DFT results

Compound & Space group & Method & Mean Bader charge on potassium atoms [e] & Mean Bader charge on copper atoms [e] & Mean Bader charge on gold atoms [e] & Mean Bader charge on iodine atoms [e] \\
\hline
tetragonal K₂CuAuI₆ & I4/mmm & r²SCAN+rVV10 & 0.89 & 0.43 & 0.11 & -0.39 \\